Computed values

crystal; case; theory; remark; result
the aqueous oxidation of the Si-Ge bond of Si(GeH3)2(OH)-GeH3 (a cluster model of SiGe) by H2O2 with HCl; 3 further explicit waters, etchant at 1 mol/L, its parts already together, multistep oxidation; ωB97M-V/SMD//B3LYP-D4; "this method missed its lab check; a structure keeps a stray imaginary mode; ωB97M-V's barriers for Ge and SiGe are far above those from measured etch rates"; "Δ‡G at 25 °C (greatest increase from the reactants or any preceding local minimum) 103.5 kJ/mol; log10 of the per-bond transition state theory rate in s⁻¹ at 25 °C with 1 M preformed etchant complex -5.3"
aqueous HO2⁻ etching of the Ti-N bond in Ti(OH)3-NH2, the O-O bond of the etchant unbroken (cluster model of oxidised TiN_x surfaces); 3 additional explicit waters, etchant concentration 1 mol L⁻¹, via initial coordination of the entering ligand to the metal, not the lowest route located; ωB97M-V/C-PCM//B3LYP-D4; "this method missed its lab check; the metal has fewer neighbors than in many solids, so may react far more easily than its film; the metal may hold too few waters; ωB97M-V's barriers on metals are below measured ones"; Δ‡G at 25 °C (greatest increase from the reactants or any preceding local minimum) 27.4 kJ/mol